Simulation summary

Task: estimate the DFT-r2SCAN result for HfZrCo₂Zn in Imm2, #44 (uniaxial [010] strain of +0.75%).
Answer: DOS near EF (about ±0.2 eV) 0.846 states/eV per atom, strain energy 0.578 meV atom⁻¹ and axial stress under uniaxial loading (tensile positive) 1.483 GPa

Task: estimate the DFT-HSE06 result for BaSr2CaO4 in Cmmm.
Answer: average distance from Ca to its 6 nearest neighbors 2.484 Å

Q: What does DFT-r2SCAN give for trigonal barium disilicide (biaxially strained by -1.5% in the (112̄0) plane) (remark: doubtful)?
A: The average electron speed at the Fermi level is 5.708 10⁵ m/s and the ⟨ρλ⟩ (orientational average) is 25.47 10⁻¹⁶ Ω m².

Q: What does HSE12s give for NbIr₂ in I4₁/amd, #141?
A: The atomic volume is 15.6 Å^3/atom.

In experiments on unstrained B (beta-rhombohedral, R-3m), the electronic permittivity is 8.4 (polycrystal, short-wavelength side of the 21 um absorption band). In experiments on unstrained B (phase not stated), the refractive index is 3.4.
Task: estimate the r2SCAN+D4 result for alpha-B in R-3m (+2.4% biaxial strain in the (0001) plane, other dimensions held).
Answer: min. optical phonon freq. at Γ (imag. as negative) 481.6 cm^-1, average ε∞ 8.974, mean long-wavelength refractive index 2.996 and linear birefringence (e-ray index minus o-ray index) -0.438

Q: What does MS-PBEl give for W₃Ir₅ in Amm2, #38?
A: The atomic volume is 14.5 Å^3/atom.

Task: estimate the rev-vdW-DF2+U result for CuZn₂As₂O₈ in P1̄, #2.
Answer: magnetic moment 0.08 μ_B/atom

Q: What does DFT-PBEsol give for AlCu in P6/mmm (+2.4% uniaxial strain along [1-100], other dimensions held) (remark: doubtful)?
A: The strain energy is 4.885 meV atom⁻¹.

Q: What does DFT-HSE06 give for IrCoGe₄ in P4/mmm, #123?
A: The DOS near EF (about ±0.4 eV) is 0.281 states/eV per atom.

Q: What does DFT-PBEsol give for Ta₂V in I4/mmm, #139?
A: The mass density is 14.15 g/cm3, the mean NN distance is 2.715 Å, the a is 3.170 Å, the cell length c is 9.643 Å and the avg. NN distance at the V site (8 neighbors) is 2.715 Å.

Q: What does DFT (LDA) give for SnPbSeTe in P6₃mc, #186?
A: The atomic volume is 34.9 Å^3/atom.

Task: estimate the DFT-r2SCAN result for PtIn4 in Pm-3m.
Answer: mass density 7.825 g/cm3, mean NN distance 2.804 Å, a 5.178 Å and avg. NN distance at the Pt site (6 neighbors) 2.589 Å